Computed values

PtBe₃Al₂ (space group No. 160) by r2SCAN => energy of formation -0.24 eV/atom
rhombohedral BiAlO₃ (space group No. 161) by r2SCAN => energy of formation -2.26 eV/atom
In₂AsTe (space group No. 166) by r2SCAN+rVV10 => energy of formation -0.32 eV/atom
KSnSb (space group P63mc) by HSE06 => energy of formation -0.38 eV/atom
gamma′-GaSe (space group No. 166) by HSE06+D3 => energy of formation -0.67 eV/atom; vs measured: GaSe (phase not stated): formation enthalpy -158.99 kJ/mol (298 K)
Sc₃Fe (space group No. 63) by r2SCAN => energy of formation 0.02 eV/atom
CuBe4 (space group P21/m) by r2SCAN => energy of formation -0.05 eV/atom
Li₃Ru₄O₈ (space group No. 160) by r2SCAN => energy of formation -1.34 eV/atom
Na₆CaBi₂Mg₂HgO₁₂ (space group No. 3) by r2SCAN => energy of formation -1.80 eV/atom
CrVON (space group No. 25) by r2SCAN => energy of formation -1.49 eV/atom
Ag₂PbBi (space group No. 187) by r2SCAN => energy of formation 0.08 eV/atom
Bi₄Ta₉Nb₃S₂₄ (space group No. 189) by HSE06 => energy of formation -1.09 eV/atom
Hg₂SeS (space group No. 156) by r2SCAN => energy of formation -0.22 eV/atom
Li₃LuAt₆ (space group No. 12) by r2SCAN+rVV10 => energy of formation -1.18 eV/atom
TiRe₂O₆ (space group No. 162) by r2SCAN => energy of formation -2.16 eV/atom
K₂CdZnP₂ (space group No. 51) by r2SCAN+rVV10 => energy of formation -0.51 eV/atom
NaLi₂NiBe₂Ga₄As₄ (space group No. 166) by PBEsol => energy of formation -0.38 eV/atom
TiSnO3 (space group P-31c) by r2SCAN => energy of formation -2.54 eV/atom
InSi₂P (space group No. 63) by r2SCAN+rVV10 => energy of formation -0.10 eV/atom
LaGdCuTiO6 (space group Pc) by r2SCAN+U => energy of formation -3.10 eV/atom
Fe₈Al (space group No. 139) by r2SCAN => energy of formation -0.07 eV/atom
Sc₂SbTe (space group No. 123) by r2SCAN+rVV10 => energy of formation -1.25 eV/atom
InH₃ (space group No. 167) by r2SCAN => energy of formation 0.28 eV/atom
TaAlSi (space group No. 63) by r2SCAN => energy of formation -0.35 eV/atom
Cu₃Si₂ (space group No. 166) by r2SCAN => energy of formation 0.12 eV/atom
Li2InAl (space group F-43m) by r2SCAN => energy of formation -0.27 eV/atom
Al2O(TeO3)2 (space group P-3m1) by r2SCAN => energy of formation -1.96 eV/atom
RaTaNbSe4 (space group Pbcm) by HSE06 => energy of formation -1.31 eV/atom
PdBi₂ (space group No. 139) by optB86b-vdW => energy of formation -0.21 eV/atom
HoS (space group No. 225) by r2SCAN => energy of formation -2.24 eV/atom
BeCdSi₂P₄ (space group No. 82) by r2SCAN => energy of formation -0.32 eV/atom
Y₅NiSe₄ (space group No. 87) by r2SCAN => energy of formation -1.71 eV/atom